Calculations on a substitutional Bi impurity at the Si site (next to 6 Pt and 3 Zr) in monoclinic Pt4Zr3Si4 in C2/m (substituted fraction x = 1/12) with r2SCAN+SOC (remark: doubtful: it includes the strain energy of another functional's geometry) yield an energy of substitution of 3.25 eV.
With r²SCAN, we obtain for a substitutional Na impurity at the Ca site in tetragonal RuCaO4 in I4_1/amd (substituted fraction x = 1/6) an energy of substitution of 3.99 eV.
With PBEsol, we obtain for a substitutional As impurity at the N site in hexagonal SnTi4SiN2 in P-6m2 (substituted fraction x = 1/8) an energy of substitution of 4.48 eV.
Calculations on a substitutional Cd impurity at the Sc site (next to 12 Co, 1 Sc and 3 Zr) in rhombohedral Co8ZrSc3 in R3m (substituted fraction x = 1/9) with r2SCAN+rVV10 (remark: doubtful: it includes the strain energy of another functional's geometry) yield an energy of substitution of -3.71 eV.